Calculated properties

We ran HSE06 on B on Si's site next to interstitial H in beta-Si3N4 (space group P63/m) (net spin 1 μB at charge -1 and 0 μB at charge -2, in a metastable form at charge -1) (remark: it has rearranged away from the named sites; one charge is never the lowest (negative U); the pair isn't bound at some charges; the carrier changes its orbital on the way; from an extrapolated curve; such barriers missed their lab check, and real ones can be far lower) and found that its classical capture barrier from the configuration-coordinate curves (hole capture at charge -2) is 0.53 eV.
We ran ωB97M-V//r2SCAN+rVV10 on the reaction Hf* + 4 F* + 2 Hhfac(g) → Hf vacancy + HfF2(hfac)2(g) + 2 HF(g) at a top Hf atom (originally bonded to 6 F) on amorphous HfF4 (1.39 nm² cell) (remark: r2SCAN+rVV10 missed its lab check on which materials etch; one site of one small amorphous model) and found that its overall reaction energy per atom removed is 2.42 eV.
When MoO2Cl2 adsorbed on a full inhibitor layer of butylphosphonic acid (bound by BuPO3H2 + OH* → PC4H10O3* + H2O; 0.7 per nm²) on methylated amorphous SiO2 with 2.8 × 10¹⁴ Si-CH3/cm² and 1.4 × 10¹⁴ OH/cm² (SiOCH model) (1.45 nm² cell) is calculated with transition-state theory on r2SCAN+rVV10 (remark: not checked against measurements; one patch of a glass that a learned potential made; the slab may have a lower form; with estimated vibrations), the Arrhenius activation energy of molecular desorption (400 °C) is 0.77 eV, the log10 of the prefactor of molecular desorption in s⁻¹ (400 °C) is 17.3, the log10 of the rate constant of molecular desorption in s⁻¹ (250 °C) is 9.8, the log10 of the rate constant of molecular desorption in s⁻¹ (400 °C) is 11.5 and the log10 of the rate constant of molecular desorption in s⁻¹ (550 °C) is 12.6.
We ran ωB97M-V//r2SCAN+rVV10 on the reaction Zn(PEt3)* + PEt3(g) → Zn(PEt3)2* at a top Zn atom (originally bonded to 4 F and 1 O) on fluorine-passivated wurtzite ZnO(10-10) with 11.9 fluorine atoms per nm² (1.34 nm² cell) (remark: not checked against measurements; a state may be metastable; crowded by its periodic images; the surface is metastable, as it has a lower form) and found that its reaction energy of the ligand's uptake is -1.64 eV.
We ran ωB97M-V/C-PCM//B3LYP-D4 on the aqueous reaction of HF with Si(NH2)2F–NHSiH3 (a molecular model of silicon nitride) to cleave the Si–N linkage (4 further explicit waters, etchant at 1 mol/L, associative path) (remark: this method missed its lab check; a structure keeps a stray imaginary mode; the vibrations don't confirm a saddle) and found that its Gibbs energy of the fifth transition state relative to the separated reactants (H transfer, 25 °C) is -12.0 kJ/mol.
When Hdmpd adsorbed on Ru(10-11) (Hdmpd: 2,4-dimethyl-1,3-pentadiene) is calculated with RPBE//rev-vdW-DF2 (remark: the same calculation in rev-vdW-DF2 missed its lab check on binding energies), the harmonic free energy of adsorption at 10 Pa (200 °C) is 0.64 eV, the harmonic free energy of adsorption at 10 Pa (300 °C) is 0.95 eV and the harmonic free energy of adsorption at 10 Pa (400 °C) is 1.26 eV.
When the reaction RuCp2 → Ru(C5H5)* + C5H5* (RuCp2 = bis(cyclopentadienyl)ruthenium) on bare NiAl(110) surface (0.92 nm² cell) is calculated with rev-vdW-DF2//r2SCAN+rVV10 (remark: not checked against measurements; other bonds change too), the reaction energy (from the separated reactants to the adsorbed products, with the surface annealed) is -0.55 eV.
When the reaction O-H* + SiH3Cl → O-SiH2Cl* + H2 on OH-terminated amorphous Al2O3 (7.2 OH nm⁻²) (1.11 nm² cell) is calculated with r2SCAN+rVV10 (remark: one patch of a glass that a learned potential made; other bonds change too; the slab has a lower form), the length of the new Si-O bond in the product is 1.74 Å.
When the reaction O-H* + Ti(OiPr)4 → O-Ti(OiPr)3* + iPrOH (first ligand exchange) on amorphous HfO2 with a surface OH concentration of 6.7 per nm² (1.19 nm² cell) is calculated with HSE06-D3(BJ)//r2SCAN+rVV10 (remark: r2SCAN+rVV10 missed its lab check on barriers; crowded by its periodic images; one patch of a glass that a learned potential made), the activation barrier (from the adsorbed state) is 0.48 eV, the transition-state energy (relative to the separated reactants) is -2.24 eV and the reverse barrier (from the adsorbed products) is 0.23 eV.
We ran rev-vdW-DF2 on bond cleavage in H2O* yielding OH* + H* on ε-TaN(10-11) terminated by N atoms (remark: not checked against measurements) and found that its reaction energy (each species adsorbed separately) is -1.82 eV.
We ran PBE0-D3(BJ)/SMD//B3LYP-D4 on the splitting of the silicon model compound Si(SiH3)2(OH)-SiH3 at the Si-Si bond by the F⁻ anion in water (2 further explicit waters, etchant at 1 mol/L, associative path) (remark: this method missed its lab check; in ωB97M-V/SMD it lies below a neighboring minimum, so is no barrier from that side) and found that its Gibbs energy of the third transition state relative to the separated reactants (H transfer, 25 °C) is 42.8 kJ/mol.
We ran r2SCAN+rVV10 on the reaction O-H* + Ru(EtCp)2 → O-Ru(EtCp)* + EtCpH (Ru(EtCp)2 = bis(ethylcyclopentadienyl)ruthenium) at a full inhibitor layer of 3-hexyne (bound by hexyne + H* → C6H11*; 2.7 per nm²), less one molecule per cell, on OH-terminated amorphous TiO2 (4.1 OH nm⁻²) (1.46 nm² cell) (remark: not checked against measurements; one patch of a glass that a learned potential made; the separated products may be too high) and found that its reaction energy (from the separated reactants to the separated products) is 1.37 eV.
When a phosphorus–fluorine defect pair (P_N–F_i) in wurtzite gallium(III) nitride (charge 0, spin 1/2, about Cs symmetry, nucleus: Ga with 3 N at 1.91 to 1.93 Å and 1 P at 2.27 Å, 2.27 Å from the atom with the most spin) is calculated with r2SCAN on HSE06 geometries (remark: this charge is never the stable one), the quadrupole coupling eQVzz/h of ⁶⁹Ga is 32.6 MHz and the net spin on the atom (in its Voronoi cell) is 0.113 electrons.
We ran transition-state theory on PBE0-D3(BJ) on the gas-phase reaction TaCl4(NEtMe) → TaHCl4 + MeN=CHMe (remark: not checked against measurements; the saddle lies below the separated products) and found that its log10 of the high-pressure rate constant in s⁻¹ (200 °C) is -5.2, its log10 of the high-pressure rate constant in s⁻¹ (300 °C) is -2.0 and its log10 of the high-pressure rate constant in s⁻¹ (400 °C) is 0.2.
We ran HSE06 on the W_Mo-V_Te defect pair in a free-standing 2H-MoTe2 monolayer (remark: not checked against measurements) and found that its binding energy (positive if they attract) (between neutral defects) is 0.05 eV.
We ran r2SCAN on an O atom (bonded to 1 In and 3 Zn; to 2 In and 3 Zn without the defect; 3.09 Å from the defect) at an O vacancy (charge 0; the missing O was bonded to 3 In; nearest metals In at 1.8 Å, In at 1.9 Å, In at 2.3 Å, Zn at 3.1 Å and Zn at 3.2 Å) in a-InZnO (In:Zn = 1:5) (remark: not checked against measurements; a learned potential made the glass; with the core hole its sign may differ) and found that its initial-state O 1s binding-energy shift (relative to its element's mean in the defect-free film) is 0.03 eV and its initial-state O 1s binding-energy shift (relative to the same atom without the defect) is 0.03 eV.
We ran HSE06 on r2SCAN geometries (VASP) on Na interstitial at the (111) intrinsic stacking fault in indium(III) antimonide (space group F-43m, no. 216) (charge +1, relative to its lowest site in the bulk on the polar fault's lower-energy side) (remark: not checked against measurements; uncertain by about 0.005 eV from the potential step across the fault) and found that its site energy (1.8 Å from the fault's middle towards the cation face, beside 3 Sb and 3 In) is -0.215 eV.
We ran r2SCAN on substitutional magnesium on the titanium site (Mg_Ti) in macedonite (PTO) and found that its distance from the Mg atom to its nearest neighbour, O (charge -1) is 2.01 Å and its displacement of the Mg atom from the lattice site (charge -1) is 0.03 Å.
We ran r2SCAN+rVV10 with HSE06 band edges on P on Te's site in rhombohedral Sb2Te3 (space group R-3m) (on the 6c site with 3 Sb neighbours at a mean 3.00 Å, in the growth that favours it most, with chemical potentials relative to the elements of 0 eV for P and -0.22 eV for Te) (remark: an unsure finite-size correction; not checked against measurements) and found that its formation energy with Fermi level at valence band top (charge -1) is 0.62 eV and its formation energy with Fermi level in mid gap is 0.41 eV.
We ran B2GP-PLYP-D3(BJ)//ωB97X-D3(BJ) on the gas-phase ion-pair formation e⁻ + Ge(allyl)Me3 → GeMe3⁺ + allyl⁻ + e⁻ (remark: not checked against measurements) and found that its thermochemical threshold energy at 0 K is 8.61 eV.
When the reaction Al(C2H5)2(Cp)* → Al(C2H5)(Cp)* + C2H5* on Al/Co-terminated CoAl(110) is calculated with harmonic transition-state theory on r2SCAN+rVV10//rev-vdW-DF2 (remark: the same calculation in rev-vdW-DF2 missed its lab check on barriers; the program warned about an electronic state; the slab's lower magnetic state isn't used), the log10 of the forward rate constant in s⁻¹ (200 °C) is 13.0, the log10 of the forward rate constant in s⁻¹ (300 °C) is 12.9, the log10 of the forward rate constant in s⁻¹ (400 °C) is 12.9, the log10 of the backward rate constant in s⁻¹ (300 °C, per site at unit coverages) is 8.2 and the log10 of the reaction probability per collision from the gas (300 °C) is 0.0.
We ran optB88-vdW//rev-vdW-DF2 on the reaction Mo((CH3)3CN)2(N(CH3)2)2(g) + 4 O2(g) → Mo(s) + 2 CH3C(CH2)CH3(g) + 4 CO2(g) + 7 H2(g) + 2 N2(g) (remark: this method missed its lab check, putting depositions too far uphill) and found that its electronic reaction energy is -12.09 eV, its reaction free energy with each gas at 1 bar (200 °C) is -19.82 eV, its reaction free energy with each gas at 1 bar (300 °C) is -21.12 eV and its reaction free energy with each gas at 1 bar (400 °C) is -22.43 eV.
When the isolated neutral Ne–Zn diatomic system (lowest electronic state found, classical scattering by the repulsive part of the potential, by centre-of-mass energy) is calculated with scalar-relativistic ωB97M-V (remark: not checked against measurements), the momentum-transfer cross section (at 100 eV) is 2.67 Å², the momentum-transfer cross section (at 300 eV) is 1.54 Å², the momentum-transfer cross section (at 1000 eV) is 0.722 Å² and the momentum-transfer cross section (at 3000 eV) is 0.331 Å².
When the gas-phase reaction Hf(CH3)2Cp2 + Si(O)(OSiH3)2 → Hf(OSi(CH3)(OSiH3)2)(CH3)Cp2 (second reactant: a molecular model of a silanone, which is an Si=O; surface modeled: silica) is calculated with PBE0-D3(BJ)//ωB97X-D3(BJ) (remark: not checked against measurements), the reaction enthalpy at 298 K is -399.2 kJ/mol.
We ran optB88-vdW//rev-vdW-DF2 on the dissociation step NH2NH(ad) → NH2(ad) + NH(ad) on β-Mo2N(001) with mixed Mo/N termination (remark: not checked against measurements) and found that its reaction energy (each species adsorbed separately) is -1.86 eV.
We ran scalar-relativistic r2SCAN on the isolated neutral S–Sn diatomic system (lowest electronic state found, relative to the separate atoms) (remark: not checked against measurements) and found that its interaction energy (0.6 Å apart) is 865.4 eV, its interaction energy (0.7 Å apart) is 519.8 eV, its interaction energy (0.8 Å apart) is 312.7 eV, its interaction energy (0.9 Å apart) is 194.1 eV, its interaction energy (1 Å apart) is 124.8 eV and its interaction energy (1.1 Å apart) is 82.07 eV.
When Si-O acid hydrolysis of Si(NH2)(OH)2-OSiH3 (SiON cluster model) by H3O⁺(aq) (3 further explicit waters, etchant at 1 mol/L, associative path) is calculated with PBE0-D3(BJ)/SMD//B3LYP-D4 (remark: this method missed its lab check; the change with temperature is unreliable; probably overstates the barrier, as another protonated group would leave first), the log10 of the Eyring rate per bond in s⁻¹ (80 °C, 1 mol/L of etchant) is 7.3 and the log10 of the Eyring rate per bond in s⁻¹ (160 °C, 1 mol/L of etchant) is 6.5.
When dissociative electron ionisation of an isolated FCO molecule giving neutral CF, O⁺ and 2 outgoing electrons is calculated with B2GP-PLYP-D3(BJ)//ωB97X-D3(BJ) (remark: not checked against measurements), the thermochemical threshold energy at 0 K is 20.50 eV.
We ran r2SCAN on HSE06 geometries on an aluminum–oxygen defect pair (Al_Ga–O_i) in monoclinic gallium(III) oxide (charge +1, spin 1/2, on the Ga site with 6 O at a mean 2.00 Å, about C1 symmetry, nucleus: O with 3 Ga at 1.79 to 1.92 Å, 3.55 Å from the atom with the most spin) (remark: in a test radical the isotropic part was over 25% off the all-electron value) and found that its isotropic ¹⁷O hyperfine coupling a is -3.08 MHz and its axial ¹⁷O hyperfine coupling b (A∥ = a + 2b) is -3.43 MHz.
When the gas-phase reaction GeEt4 + H2S → GeEt3(SH) + C2H6 is calculated with CCSD(T)//PBE0-D3(BJ) (remark: not checked against measurements; the barrier from the reactants' complex may be much higher), the activation enthalpy at 298 K (one step, from separated reactants) is 199.4 kJ/mol.
When Al on Zr's site next to C on O's site in HfZrO4 (space group Pc) (an ordered alloy, in its lowest form at each charge) is calculated with DD-r2SCAN (remark: not checked against measurements), the transition level above valence band (+3/0) is 3.68 eV, the pressure coefficient of the transition level's height above the valence band (+3/0) is 1 meV/GPa and the pressure coefficient of the transition level's depth below the conduction band (+3/0) is 12 meV/GPa.
When the gas-phase dissociation LaHEt2 → LaEt2 + H is calculated with r2SCAN-D4//ωB97X-D3(BJ) (remark: not checked against measurements), the bond dissociation energy at 0 K is 2.90 eV.